DFT results

As2Pt2SrY (P63/mmc, hexagonal) / r²SCAN / theoretical density: 9.02 g/cc / formation energy ΔEcp relative to the most competing phases: -9 meV per atom / crystal binding energy relative to isolated atoms: 5.12 eV atom⁻¹ / DOS at EF: 0.30 per eV per atom
FNO3Pb (Amm2, orthorhombic) / r2SCAN+rVV10 / theoretical density: 5.79 g/cc / formation energy ΔEcp relative to the most competing phases: 24 meV per atom / crystal binding energy relative to isolated atoms: 4.02 eV atom⁻¹
CuY2 (Pnma, orthorhombic) / r²SCAN / theoretical density: 5.39 g/cc / formation energy ΔEcp relative to the most competing phases: 3 meV per atom / crystal binding energy relative to isolated atoms: 4.20 eV atom⁻¹ / DOS at EF: 0.80 per eV per atom
LiO3Te (R3, rhombohedral) / r²SCAN / theoretical density: 5.29 g/cc / crystal binding energy relative to isolated atoms: 3.88 eV atom⁻¹
M'-holmium orthotantalate / r²SCAN / theoretical density: 9.40 g/cc / formation energy ΔEcp relative to the most competing phases: -69 meV per atom
AlNTi2 (P63/mmc, hexagonal) / r2SCAN+rVV10 / theoretical density: 4.37 g/cc / crystal binding energy relative to isolated atoms: 5.92 eV atom⁻¹ / DOS at EF: 0.463 per eV per atom [observed: density 4.3 g/cm³]
BaInGe5 (Cmc21) / r2SCAN+rVV10 / theoretical density: 6.06 g/cc / formation energy ΔEcp relative to the most competing phases: 50 meV per atom / crystal binding energy relative to isolated atoms: 3.85 eV atom⁻¹ / DOS at EF: 0.20 per eV per atom
Al3LuMgNi (Cmcm, orthorhombic) / r²SCAN / theoretical density: 5.37 g/cc / formation energy ΔEcp relative to the most competing phases: 22 meV per atom / crystal binding energy relative to isolated atoms: 4.07 eV atom⁻¹ / DOS at EF: 0.33 per eV per atom